With DFT-r2SCAN, we obtain for orthorhombic Rh<sub>4</sub>Hf<sub>3</sub>Si<sub>4</sub> [Immm] an E<sub>form</sub> of -1.04 eV per atom.

With r2SCAN+rVV10, we obtain for orthorhombic HgK<sub>2</sub>CsCl<sub>5</sub> [Immm] a volume per atom of 31.4 Å3/atom.

With DFT-HSE06, we obtain for olivine-type ZnEr<sub>2</sub>S<sub>4</sub> (remark: 4f levels left out) a calculated band gap of 3.35 eV.

Calculations on orthorhombic InPtPd<sub>4</sub> [Cmmm] with DFT-r2SCAN yield a bulk modulus B<sub>0</sub> of 181 GPa.

Calculations on monoclinic ordered NiSb<sub>1.5</sub>As<sub>0.5</sub> [Pm] with DFT-r2SCAN yield a spectral reflectance R(λ) at 450 nm of 62 %, a spectral reflectance R(λ) at 550 nm of 62 %, a spectral reflectance R(λ) at 633 nm of 61 % and a spectral reflectance R(λ) at 650 nm of 61 %.

With r2SCAN+rVV10, we obtain for orthorhombic AgSrSb<sub>2</sub> [Pnma] a 400–700 nm absorption cross section per volume of a sphere in water in the small-particle limit of 17 μm²/μm³ and a 700–1350 nm absorption cross section per volume of a sphere in water in the small-particle limit of 11 μm²/μm³.

Calculations on monoclinic Ga<sub>2</sub>Zn<sub>4</sub>Hf<sub>3</sub> [C2/m] with DFT-r2SCAN yield a density of electronic states at ε<sub>F</sub> of 0.34 per eV per atom.

With DFT-r2SCAN, we obtain for orthorhombic Ca<sub>5</sub>P<sub>4</sub> [Cmce] an electron effective mass m<sub>n</sub>* (density of states) of 6.0 m_e, an electron effective density of states (Nc) at 300 K of 3.7e+20 cm⁻³, a spacing of the two lowest CBs of 0.00 eV, a hole mass of 0.76 m_e, a hole DOS effective mass of 1.0 m_e and a VB effective density of states at 300 K of 2.7e+19 cm⁻³.

Calculations on rhombohedral La<sub>2</sub>SrP [R3m] with r2SCAN+rVV10 yield an imaginary part of the dielectric constant due to interband transitions at 3 eV of 5.9 and an imaginary part of the dielectric constant due to interband transitions at 5 eV of 4.9.

Calculations on V4CrFe [P4/mmm] with DFT-r2SCAN yield a fractional change in magnetic moment per fractional change in volume of 8.16 and a bulk modulus of 138 GPa.

With DFT-r2SCAN, we obtain for Cu2AuGaSe4 [I-42m] an average Bader volume per Cu atom of 14.7 Å3, an average Bader volume per Au atom of 25.2 Å3, an average Bader volume per Ga atom of 14.8 Å3 and an average Bader volume per Se atom of 27.1 Å3.

Calculations on monoclinic Ir<sub>3</sub>Rh<sub>3</sub>La<sub>2</sub>B<sub>4</sub> [P2/m] with DFT-r2SCAN (remark: metallic, and in good metals electrons carry most of the heat) yield a B/G of 2.20, a longitudinal wave velocity of 5.46 km/s, a transverse acoustic velocity of 2.90 km/s, a mean acoustic wave velocity of 3.25 km/s, a θ<sub>Debye</sub> of 403 K and a minimum lattice thermal conductivity of 1.1 W m⁻¹ K⁻¹.